Computed values

| crystal | system | method | remark | result |
|---|---|---|---|---|
| surface of amorphous InGaZnO4, initially clean, on which O atoms at an areal density of 1.7 nm⁻² have each been replaced with 2 Br | 1.16 nm² supercell | r2SCAN+rVV10 | one patch of a glass that a learned potential made | back bonds broken per computational cell 0.0 |
| gaseous Hf(OMe)4⁺ | doublet, cation of: tetramethoxohafnium | ωB97X-D3(BJ) | - | shortest Hf–O bond length (central atom to ligand) 1.893 Å; longest Hf–O distance from the central atom to a ligand 2.214 Å; min ∠O-Hf-O 103 degrees; maximum bond angle θ(O-Hf-O) 116 degrees |
| N(CH3)2 adsorbed on Si-terminated C54-TiSi2(111) precovered with 8.8 Si per nm² | 1.82 nm² cell | rev-vdW-DF2 | this method missed its lab check on clean surfaces; the surface itself rearranges; the search may have missed a lower arrangement of the layer | energy of formation from CH4(g), NH3(g) and H2(g) 1.01 eV |
| neutral Si atom interacting with a neutral Zr atom in vacuum | lowest-energy state found, separate α and β spatial orbitals | scalar-relativistic r2SCAN | - | net unpaired electron count at an internuclear distance of 0.2 Å 0.00; net unpaired electron count at an internuclear distance of 0.25 Å 0.00; net unpaired electron count at an internuclear distance of 0.3 Å 0.00; net unpaired electron count at an internuclear distance of 0.35 Å 0.00; net unpaired electron count at an internuclear distance of 0.4 Å 0.00; net unpaired electron count at an internuclear distance of 0.45 Å 0.00 |